Hf3Zn3N [Fd-3m], Pt substituting for Zn (6-fold site), 1 in 12 / HSE06 / near-Fermi-level density of states (DOS, window half-width ≈ 0.4 eV): 0.473 states/eV per atom
Ni3Sn [P63/mmc] / r2SCAN / formation energy per atom: -0.13 eV atom⁻¹ [expt.: formation enthalpy -99.6 kJ/mol (LT, 298 K, nominal composition Ni0.74Sn0.26, tin solution calorimetry)]
tetragonal lanthanum vanadate, potassium incorporated on the lanthanum sublattice (K_La), 1/6 substitution / HSE06 (remark: doubtful) / net spin magnetic moment per cell: 2 μ_B / maximum atom-resolved spin moment: 0.481 μ_B
MoReS3Se [P2/m], sheet, 1 layer / r2SCAN (remark: doubtful) / workfunction: 4.75 eV
ordered GeSe0.5Te0.5 [Cm], (010) face, slab thickness = 10.1 Å / rev-vdW-DF2 (remark: doubtful: it includes the strain energy of another functional's geometry) / surface formation energy: 0.49 J/m2
MgSc2B6 [P6/mmm] / PBEsol / formation energy per atom: -0.64 eV atom⁻¹
AuCu2In4 [C2/m] / r2SCAN+SOC / formation energy per atom: -0.13 eV atom⁻¹
K2SCl4Br2 [I4/m] / r2SCAN / computed band gap: 1.91 eV
Ti2NbZn [P4/mmm], neutral zinc-on-titanium antisite (Zn_Ti), 32-atom supercell / PBEsol / near-Fermi-level density of states (DOS, window half-width ≈ 0.4 eV): 1.020 states/eV per atom
ScCrAs2 [R-3m], (11-20) face, slab thickness = 3.8 Å / HSE06 / computed band gap: 0.00 eV
Au3Ag2In [Pmmn], (100) face, slab thickness = 7.2 Å / WC / workfunction: 4.73 eV
AgAuS2 [P21/c], selenium incorporated on the sulfur sublattice (Se_S) (3-fold site), 6.25% Se doping / GW (G0W0 from r2SCAN) / computed maximum gap around the Fermi energy: 1.287 eV / computed electronic gap between occupied and empty levels: 1.287 eV